When barium niobium oxide (Ba2Nb4O7) (I4/mmm) is calculated with r²SCAN, the average volume per atom is 14.5 Å^3/atom.
We ran r²SCAN on Bi6O8S (R-3) and found that its electronic dielectric permittivity ε_el (r2SCAN meta-GGA) is 6.21.
We ran r²SCAN on the (111) face of ruthenium tantalum oxide (RuTa2O6) (P42/mnm) (remark: may be polar) and found that its surface energy per unit area is 1.71 J m-2.
We ran r²SCAN on RbBa2O(PO4) (I4/mcm) and found that its net magnetization is 0.00 μ_B/atom.